At the DLPNO-CCSD(T)/CBS//B3LYP-D4 plus ωB97M-V/SMD solvation level, the aqueous cleavage of the Si-O bond of Si(OH)3-OCH3 (a cluster model of deposited SiO2) by HF (3 additional explicit water molecules, 1 M etchant, associative mechanism) (remark: this method missed its lab check) shows a Gibbs energy barrier at 25 °C (largest rise from the reactants or any minimum reached first) of 72.1 kJ/mol and a log10 of the Eyring rate per bond in s⁻¹ (25 °C, 1 mol/L of etchant) of 0.2.

According to LC-ωPBE-D3(BJ)/SMD//B3LYP-D4, the aqueous cleavage of the Ge-H bond of Ge(GeH3)2(SiH3)-H (a cluster model of SiGe) by F⁻ (3 further explicit waters, etchant at 1 mol/L, direct path with no adduct) (remark: this method missed its lab check; ωB97M-V's barriers for Ge and SiGe are far above those from measured etch rates) has a Gibbs energy barrier at 25 °C (largest rise from the reactants or any minimum reached first) of 182.0 kJ/mol and a log10 of the Eyring rate per bond in s⁻¹ (25 °C, 1 mol/L of etchant) of -19.1.

At the r²SCAN-D4/SMD//B3LYP-D4 level, the aqueous reaction Si(OH)3-NHSiH3 + F⁻ + NH4⁺ (Si–N cleavage, silicon nitride cluster model) (with 3 extra water molecules treated explicitly, 1 mol L⁻¹ preassembled etchant, via an associative pathway) (remark: this method missed its lab check; ωB97M-V's Si-N barriers are far below those from measured etch rates) shows a Gibbs energy barrier at 25 °C (largest rise from the reactants or any minimum reached first) of 34.6 kJ/mol and a log10 of the Eyring rate per bond in s⁻¹ (25 °C, 1 mol/L of preassociated etchant) of 6.7.

According to r²SCAN-D4/SMD//B3LYP-D4, the aqueous cleavage of the Si-N bond of SiF3-N(SiH3)2 (a cluster model of silicon nitride) by NH2OH (by its O) (3 additional explicit water molecules, 1 M etchant, associative mechanism) (remark: this method missed its lab check; ωB97M-V's Si-N barriers are far below those from measured etch rates) has a Gibbs energy barrier at 25 °C (largest rise from the reactants or any minimum reached first) of 58.3 kJ/mol and a log10 of the Eyring rate per bond in s⁻¹ (25 °C, 1 mol/L of etchant) of 2.6.

At the ωB97M-V/SMD//B3LYP-D4 level, the oxidation of the Si–Sn bond in the SiGeSn cluster model SiH3-SnH3 by H2O2 in aqueous solution (pathway other than the lowest located, oxidation via two or more elementary steps, 3 additional waters treated explicitly, 1 molar etchant) (remark: this method missed its lab check) shows a Gibbs energy barrier at 25 °C (largest rise from the reactants or any minimum reached first) of 124.7 kJ/mol.

According to r²SCAN-D4/SMD//B3LYP-D4, the oxidative attack of aqueous peroxyacetic acid on the Ge–Si bond of the Ge(OSiH3)(SiH3)2-SiH3 cluster used to model SiGe below its native oxide (3 additional explicit water molecules, 1 M etchant, stepwise oxidation) (remark: this method missed its lab check; ωB97M-V's barriers for Ge and SiGe are far above those from measured etch rates) has a Gibbs energy barrier at 25 °C (largest rise from the reactants or any minimum reached first) of 71.3 kJ/mol and a log10 of the Eyring rate per bond in s⁻¹ (25 °C, 1 mol/L of etchant) of 0.3.

According to ωB97M-V/C-PCM//B3LYP-D4, the Si–H bond-breaking reaction of SiH(SiH3)2–H, a cluster model for Si, with F⁻(aq) (3 additional explicit water molecules, 1 M etchant, associative mechanism) (remark: this method missed its lab check) has a Gibbs energy barrier at 25 °C (largest rise from the reactants or any minimum reached first) of 114.9 kJ/mol and a log10 of the Eyring rate per bond in s⁻¹ (25 °C, 1 mol/L of etchant) of -7.3.

At the ωB97M-V/SMD//B3LYP-D4 level, the aqueous cleavage of the Si-N bond of Si(OSiH3)2(OH)-NHSiH3 (a cluster model of silicon oxynitride) by water (3 further explicit waters, in pure water, an alternative to the lowest path found, associative path) (remark: this method missed its lab check; ωB97M-V's Si-N barriers are far below those from measured etch rates) shows a Gibbs energy barrier at 25 °C (largest rise from the reactants or any minimum reached first) of 83.1 kJ/mol.

According to PBE0-D3(BJ)/SMD//B3LYP-D4, neutral hydrolysis of the Si–O bond in the Hf silicate model cluster Si(OH)3-OHf(OH)3 in water (associative pathway in pure water, 3 extra explicit H2O) (remark: this method missed its lab check; the metal has fewer neighbors than in many solids, so may react far more easily than its film; the metal may hold too few waters; forms with a further bridge, which can be much lower, were left out) has a Gibbs energy barrier at 25 °C (largest rise from the reactants or any minimum reached first) of 76.6 kJ/mol and a log10 of the Eyring rate per bond in s⁻¹ (25 °C, in pure water) of -0.6.

At the DLPNO-CCSD(T)/CBS//B3LYP-D4 plus ωB97M-V/SMD solvation level, HF-induced Si–Cl bond rupture in SiCl(OH)2-Cl in aqueous media (3 additional explicit water molecules, 1 M etchant, associative mechanism) (remark: this method missed its lab check) shows a Gibbs energy barrier at 25 °C (largest rise from the reactants or any minimum reached first) of 54.2 kJ/mol and a log10 of the Eyring rate per bond in s⁻¹ (25 °C, 1 mol/L of etchant) of 3.3.

At the LC-ωPBE-D3(BJ)/SMD//B3LYP-D4 level, the reaction of Si(OH)F2-F with aqueous H3O⁺ that breaks the Si-F bond by acid hydrolysis (3 additional explicit water molecules, 1 M etchant, associative mechanism) (remark: this method missed its lab check; probably too high, as the hydronium must stay beside the bond) shows a Gibbs energy barrier at 25 °C (largest rise from the reactants or any minimum reached first) of 77.0 kJ/mol and a log10 of the Eyring rate per bond in s⁻¹ (25 °C, 1 mol/L of etchant) of -0.7.

According to PBE0-D3(BJ)/SMD//B3LYP-D4, the aqueous cleavage of the Si-N bond of Si(NH2)2F-NHSiH3 (a cluster model of silicon nitride) by H2O2 (keeping its O-O bond) (3 further explicit waters, etchant at 1 mol/L, an alternative to the lowest path found, associative path) (remark: this method missed its lab check; a structure keeps a stray imaginary mode; ωB97M-V's Si-N barriers are far below those from measured etch rates) has a Gibbs energy barrier at 25 °C (largest rise from the reactants or any minimum reached first) of 49.8 kJ/mol.

According to ωB97M-V/SMD//B3LYP-D4, Si–N bond cleavage in Si(OH)3-NH2 (a silicon nitride cluster model) by OH⁻ with N(CH3)4⁺ in aqueous solution (with 3 extra water molecules treated explicitly, 1 mol L⁻¹ preassembled etchant, via an associative pathway) (remark: this method missed its lab check; ωB97M-V's Si-N barriers are far below those from measured etch rates) has a Gibbs energy barrier at 25 °C (largest rise from the reactants or any minimum reached first) of 49.0 kJ/mol and a log10 of the Eyring rate per bond in s⁻¹ (25 °C, 1 mol/L of preassociated etchant) of 4.2.

According to r²SCAN-D4/SMD//B3LYP-D4, the aqueous reaction of water with the SiO2 model cluster Si(OH)2F-OSi(OH)3 that breaks the Si–O bond (associative mechanism in pure water, 3 extra explicit H2O, alternative to the lowest-energy path found) (remark: this method missed its lab check) has a Gibbs energy barrier at 25 °C (largest rise from the reactants or any minimum reached first) of 50.3 kJ/mol.

At the PBE0-D3(BJ)/SMD//B3LYP-D4 level, the H2PO4⁻-assisted Si–O hydrolysis step in the aqueous etching of SiO2 (modeled by the Si(OH)3-OSi(OH)3 cluster) (3 additional explicit water molecules, 1 M etchant, associative mechanism) (remark: this method missed its lab check) shows a Gibbs energy barrier at 25 °C (largest rise from the reactants or any minimum reached first) of 71.9 kJ/mol and a log10 of the Eyring rate per bond in s⁻¹ (25 °C, 1 mol/L of etchant) of 0.2.

According to ωB97M-V/SMD//B3LYP-D4, the aqueous cleavage of the Si-O bond of Si(OH)2-O in the ring Si(OH)2O(SiH2O) (a cluster model of strained SiO2) by HF with H3O⁺ (with 3 extra water molecules treated explicitly, 1 mol L⁻¹ preassembled etchant, via an associative pathway) (remark: this method missed its lab check) has a Gibbs energy barrier at 25 °C (largest rise from the reactants or any minimum reached first) of 35.9 kJ/mol and a log10 of the Eyring rate per bond in s⁻¹ (25 °C, 1 mol/L of preassociated etchant) of 6.5.

At the LC-ωPBE-D3(BJ)/SMD//B3LYP-D4 level, the aqueous cleavage of the Si-O bond of SiF3-OSi(CH3)3 (a cluster model of a silylated oxide or low-k film) by HF2⁻ (3 further explicit waters, etchant at 1 mol/L, an alternative to the lowest path found, associative path) (remark: this method missed its lab check; rough, as a constrained structure stands in for a saddle) shows a Gibbs energy barrier at 25 °C (largest rise from the reactants or any minimum reached first) of 34.7 kJ/mol.

At the ωB97M-V/C-PCM//B3LYP-D4 level, the aqueous cleavage of the Ge-O bond of GeF3-OSiH3 (a cluster model of SiGe's oxide) by H2O2 (keeping its O-O bond) (3 additional explicit water molecules, 1 M etchant, associative mechanism) (remark: this method missed its lab check) shows a Gibbs energy barrier at 25 °C (largest rise from the reactants or any minimum reached first, even off the path) of 49.3 kJ/mol and a log10 of the Eyring rate per bond in s⁻¹ (25 °C, 1 mol/L of etchant) of 4.2.

At the ωB97M-V/SMD//B3LYP-D4 level, the HF-aided aqueous reaction of water with the SiO2 model cluster Si(OH)F2-OSiH3 that breaks the Si–O bond (microsolvated by 3 extra waters, 1 mol/L etchant, associative route, not the most favorable path found) (remark: this method missed its lab check) shows a Gibbs energy barrier at 25 °C (largest rise from the reactants or any minimum reached first) of 53.1 kJ/mol.

According to ωB97M-V/C-PCM//B3LYP-D4, HF-induced splitting of GeH(GeH3)(SiH3)-SiH3 (SiGe model cluster) at its Ge–Si bond under aqueous conditions (3 additional explicit water molecules, 1 M etchant, direct pathway without adduct formation) (remark: this method missed its lab check; ωB97M-V's barriers for Ge and SiGe are far above those from measured etch rates) has a Gibbs energy barrier at 25 °C (largest rise from the reactants or any minimum reached first) of 191.8 kJ/mol and a log10 of the Eyring rate per bond in s⁻¹ (25 °C, 1 mol/L of etchant) of -20.8.

According to ωB97M-V/SMD//B3LYP-D4, Si-Si bond oxidation in an aqueous medium with HO2⁻ as the oxidant (silicon represented by a SiH2(OH)-SiF3 cluster) (3 additional explicit water molecules, 1 M etchant, stepwise oxidation) (remark: this method missed its lab check) has a Gibbs energy barrier at 25 °C (largest rise from the reactants or any minimum reached first) of 37.5 kJ/mol and a log10 of the Eyring rate per bond in s⁻¹ (25 °C, 1 mol/L of etchant) of 6.2.

According to r²SCAN-D4/SMD//B3LYP-D4, the aqueous cleavage of the Si-O bond of Si(CH3)3-OSi(OH)3 (a cluster model of a silylated oxide or low-k film) by two HF (with 3 extra waters treated explicitly, 1 mol L⁻¹ preassembled etchant, direct pathway involving no adduct) (remark: this method missed its lab check) has a Gibbs energy barrier at 25 °C (largest rise from the reactants or any minimum reached first) of 86.8 kJ/mol and a log10 of the Eyring rate per bond in s⁻¹ (25 °C, 1 mol/L of preassociated etchant) of -2.4.

According to PBE0-D3(BJ)/SMD//B3LYP-D4, Si nitride Si-N bond cleavage by H3PO4 + H3O⁺ (Si(OH)3-N(SiH3)2 cluster, water as solvent) (with 3 extra water molecules treated explicitly, 1 mol L⁻¹ preassembled etchant, via an associative pathway) (remark: this method missed its lab check; ωB97M-V's Si-N barriers are far below those from measured etch rates) has a Gibbs energy barrier at 25 °C (largest rise from the reactants or any minimum reached first) of 54.4 kJ/mol and a log10 of the Eyring rate per bond in s⁻¹ (25 °C, 1 mol/L of preassociated etchant) of 3.3.

According to ωB97M-V/C-PCM//B3LYP-D4, the wet-etch step in which aqueous H3PO4 breaks the Si-N bond of SiH3-NHSiH3 (a cluster representing high-hydrogen-content nitride or polysilazane) (microsolvated by 3 extra waters, 1 mol/L etchant, associative route, not the most favorable path found) (remark: this method missed its lab check; rough, as a constrained structure stands in for a saddle; ωB97M-V's Si-N barriers are far below those from measured etch rates) has a Gibbs energy barrier at 25 °C (largest rise from the reactants or any minimum reached first) of 73.9 kJ/mol.